Simulation summary

GGA-PBE run on ordered Zr0.5Hf0.5O2 [No. 115], uniaxially strained by +1.2% along [110] finished: wavenumber of the lowest-lying optical phonon at the Brillouin zone centre (negative if imaginary) = 30.61 cm^-1, orientationally averaged electronic relative permittivity ε_r,∞ = 5.264